First-principles data

| formula | space group | functional | remark | energy of mixing from Ca4Ag3Bi and Ca4Au3Bi in the R-3m structure [meV/atom] |
|---|---|---|---|---|
| Ca4Ag2AuBi | R-3m | PET-OMat-S (machine-learned potential) | doubtful: the cell and its end members may not have kept one structure | -0.356 |
| Ca<sub>4</sub>AgAu<sub>2</sub>Bi | #166 | DFT-LDA | doubtful: it includes the strain energy of another functional's geometry | -4.332 |